Calculated properties

At the DFT-r2SCAN level, the (001) surface of LaY4In5 [P4/mmm] (ending in In over Y, In, Y, In and Y) shows a work function Φ of 4.02 eV.